GeAsTe3 (space group No. 11) was studied in r2SCAN+rVV10, where its shear modulus μ equals 16 GPa and its E-modulus equals 41 GPa. Within DFT-r2SCAN, Ti2CSe (space group No. 194) is found to have a shear modulus μ of 125 GPa and an E-modulus of 302 GPa. Within r2SCAN+rVV10, K2Ge2O5 (space group No. 15) is found to have a shear modulus μ of 15 GPa and an E-modulus of 37 GPa. Within DFT-r2SCAN, K5ScO4 (space group Pmmn) is found to have a shear modulus μ of 11 GPa and an E-modulus of 30 GPa. Within r2SCAN+rVV10, Ta4C3 (space group No. 160) is found to have a shear modulus μ of 177 GPa and an E-modulus of 444 GPa. Within DFT-r2SCAN, V6O13 (space group No. 12) is found to have a shear modulus μ of 74 GPa and an E-modulus of 196 GPa. Within DFT-r2SCAN, Pt7ZnGe2 (space group I4/mmm) is found to have a shear modulus μ of 58 GPa and an E-modulus of 159 GPa. Bi4As2S3 (space group No. 164) was studied in r2SCAN+rVV10, where its shear modulus μ equals 28 GPa and its E-modulus equals 70 GPa. Ca3CePt4 (space group No. 6) was studied in DFT-r2SCAN, where its shear modulus μ equals 29 GPa and its E-modulus equals 78 GPa. olivine-type LiScGeO4 was studied in DFT-r2SCAN, where its shear modulus μ equals 63 GPa and its E-modulus equals 157 GPa. Within DFT-r2SCAN, CaPt5As (space group No. 123) is found to have a shear modulus μ of 62 GPa and an E-modulus of 167 GPa. Within DFT-r2SCAN, La3Mg3Ru2 (space group No. 12) is found to have a shear modulus μ of 21 GPa and an E-modulus of 54 GPa. Within DFT-r2SCAN, Ni2Os (space group No. 71) is found to have a shear modulus μ of 117 GPa and an E-modulus of 309 GPa. Al3BC (space group No. 185) was studied in DFT-r2SCAN, where its shear modulus μ equals 140 GPa and its E-modulus equals 321 GPa. Er4Pd3Cu (space group No. 229) was studied in DFT-r2SCAN, where its shear modulus μ equals 37 GPa and its E-modulus equals 98 GPa. Within DFT-r2SCAN, LaMgGa (space group No. 189) is found to have a shear modulus μ of 37 GPa and an E-modulus of 90 GPa. AgSbTe2 (space group R-3m) was studied in DFT-r2SCAN, where its shear modulus μ equals 19 GPa and its E-modulus equals 52 GPa. Within DFT-r2SCAN, CrB-type YGe is found to have a shear modulus μ of 60 GPa and an E-modulus of 145 GPa. Ba4Ag4Ge2Te9 (space group No. 55) was studied in DFT-r2SCAN, where its shear modulus μ equals 18 GPa and its E-modulus equals 45 GPa. Within DFT-r2SCAN, NaRh4As3 (space group No. 123) is found to have a shear modulus μ of 58 GPa and an E-modulus of 151 GPa. DyGa3 (space group No. 221) was studied in DFT-r2SCAN, where its shear modulus μ equals 43 GPa and its E-modulus equals 108 GPa. Within DFT-r2SCAN, SrGaAsO (space group No. 186) is found to have a shear modulus μ of 38 GPa and an E-modulus of 96 GPa. Li2Ba5W3O15 (space group No. 186) was studied in DFT-r2SCAN, where its shear modulus μ equals 55 GPa and its E-modulus equals 140 GPa. Within DFT-PBEsol, Nd2Ni12P7 (space group No. 174) is found to have a shear modulus μ of 82 GPa and an E-modulus of 214 GPa.